| formula | symmetry | system | method | remark | result |
|---|---|---|---|---|---|
| Ag2Mo2O7 | P-1 | S on O's site, site 2i at 0.14 0.75 0.84 | HSE | - | trap level E_t − E_v (3+/1+) 0.49 eV; trap depth E_c − E_t (3+/1+) 2.59 eV; trap level E_t − E_v (1+/0) 0.80 eV; donor ionization energy (1+/0) 2.28 eV |
| diamond (carbon) | - | S–vacancy defect pair (S_C–v_C) | r²SCAN | - | acceptor ionization energy (0/1−) 3.02 eV; trap level E_t − E_v (1−/2−) 4.00 eV |
| α-hexaboron monoxide | - | C substituting for O (C_O) | r2SCAN with HSE06 band edges | further charges may be stable | acceptor ionization energy (0/1−) 2.12 eV; trap depth E_c − E_t (0/1−) 0.68 eV |
| AcBi3S6 | P21/m | S vacancy, site 2e at 0.1 0.25 0.93 | DD-RSH-CAM | further charges may be stable | trap level E_t − E_v (2+/0) 1.23 eV; trap depth E_c − E_t (2+/0) 0.87 eV |
| Mg2AsN3 | Cmc21 | As vacancy | r2SCAN with HSE06 band edges | further charges may be stable | trap level E_t − E_v (3+/1+) 0.75 eV; trap depth E_c − E_t (3+/1+) 3.36 eV; trap level E_t − E_v (1+/1−) 2.20 eV; trap depth E_c − E_t (1+/1−) 1.90 eV; trap level E_t − E_v (1−/2−) 3.68 eV; trap depth E_c − E_t (1−/2−) 0.42 eV |
| SbAs3Se6 | No. 11 | missing Sb atom (v_Sb) | r2SCAN+rVV10 with HSE06 band edges | - | trap level E_t − E_v (1+/3−) 0.27 eV; trap depth E_c − E_t (1+/3−) 0.67 eV |
| CaMg2Bi2 | No. 164 | C substituting for Bi (C_Bi) | HSE | - | acceptor ionization energy (0/1−) 0.01 eV; trap depth E_c − E_t (0/1−) 1.10 eV |
| Ca3Cu2Zn2As4 | No. 164 | O substituting for As (O_As), Wyckoff position 2d (1/3, 2/3, 0.39) | HSE | - | acceptor ionization energy (0/1−) 0.00 eV; trap depth E_c − E_t (0/1−) 0.67 eV |
| Sc3InS6 | No. 146 | S on the In site (S_In) | HSE | - | trap level E_t − E_v (1+/0) 0.97 eV; donor ionization energy (1+/0) 1.43 eV; acceptor ionization energy (0/1−) 0.98 eV; trap depth E_c − E_t (0/1−) 1.42 eV |
| BaWTeO5F2 | No. 14 | missing F atom (v_F), Wyckoff 4e, x = 0.42, y = 0.03, z = 0.6 | HSE | further charges may be stable | trap level E_t − E_v (1+/0) 3.82 eV; donor ionization energy (1+/0) 0.72 eV |
| Li2SrGeS4 | No. 121 | Sb substituting for Ge (Sb_Ge) | r2SCAN with HSE06 band edges | - | trap level E_t − E_v (1+/0) 2.13 eV; donor ionization energy (1+/0) 1.11 eV; acceptor ionization energy (0/1−) 2.53 eV; trap depth E_c − E_t (0/1−) 0.71 eV |
| RuSe2 | Pa-3 | As on Se's site | r2SCAN with HSE06 band edges | - | acceptor ionization energy (0/1−) 0.04 eV; trap depth E_c − E_t (0/1−) 1.22 eV |
| CdBeS2 | No. 33 | F substituting for S (F_S), site 4a: 0.05 0.6 0.66 | r2SCAN with HSE06 band edges | further charges may be stable | trap level E_t − E_v (1+/1−) 2.32 eV; trap depth E_c − E_t (1+/1−) 1.28 eV |
| SbO2F | No. 9 | H in an interstitial position (H_i) | DD-RSH-CAM | further charges may be stable | trap level E_t − E_v (1+/0) 4.89 eV; donor ionization energy (1+/0) 0.05 eV |
| rutile titanium(IV) oxide | No. 136 | Pt substituting for Ti (Pt_Ti) | DD-RSH-CAM | - | trap level E_t − E_v (2+/1+) 0.95 eV; trap depth E_c − E_t (2+/1+) 3.12 eV; trap level E_t − E_v (1+/0) 0.97 eV; donor ionization energy (1+/0) 3.10 eV; acceptor ionization energy (0/1−) 3.12 eV; trap depth E_c − E_t (0/1−) 0.95 eV |
| Ca2Sb2S5 | P21/c | S on Sb's site, site 4e at 0.38 0.66 0.95 | r2SCAN+rVV10 with HSE06 band edges | - | acceptor ionization energy (0/1−) 0.93 eV; trap depth E_c − E_t (0/1−) 1.21 eV |
| alpha-aluminum(III) oxide | No. 167 | Ga–Cu defect pair (Ga_Al–Cu_i) | r²SCAN | - | trap level E_t − E_v (3+/2+) 0.51 eV; trap level E_t − E_v (2+/1+) 2.06 eV |
| wurtzite zinc monoxide | - | vacancy–vacancy defect pair (v_Zn–v_Zn) | HSE | the host may rearrange around v_Zn–v_Zn(-1) | trap level E_t − E_v (1−/3−) 1.65 eV; trap depth E_c − E_t (1−/3−) 0.88 eV |
| beta-gallium sesquioxide | - | C–F defect pair (C_O–F_O) | r²SCAN | C_O–F_O(+6) may not be converged; C_O–F_O(+5) may not be converged | trap level E_t − E_v (6+/5+) -0.41 eV |
| CdIn4As4Se | R3m | Se on As's site, site 3a at 0 0 0.05 | r2SCAN+rVV10 with HSE06 band edges | Its formation energy is below zero at every Fermi level, so either the crystal takes up this defect in bulk, or a competing phase that would limit it isn't listed | trap level E_t − E_v (1+/0) 0.43 eV; donor ionization energy (1+/0) 0.01 eV |
| CaSeO4 | I41/a | Cl on O's site | HSE | - | trap level E_t − E_v (1+/0) 3.16 eV; donor ionization energy (1+/0) 2.62 eV; acceptor ionization energy (0/1−) 3.35 eV; trap depth E_c − E_t (0/1−) 2.43 eV |
| YSc3Se6 | No. 11 | missing Sc atom (v_Sc), Wyckoff 2e, x = 0.17, y = 0.25, z = 0.6 | HSE | - | trap level E_t − E_v (1−/3−) 0.36 eV; trap depth E_c − E_t (1−/3−) 0.81 eV |
| HfZrO4 | Pc | La on Zr's site, an ordered alloy | r²SCAN | the host may rearrange around La_Zr(+1); the host may rearrange around La_Zr(+2) | trap level E_t − E_v (2+/1+) -0.13 eV |
| BaMo3O10 | P21/c | C on O's site, site 4e at 0.37 0.12 0.11 | r2SCAN with HSE06 band edges | - | trap level E_t − E_v (4+/3+) 2.88 eV; trap depth E_c − E_t (4+/3+) 0.88 eV |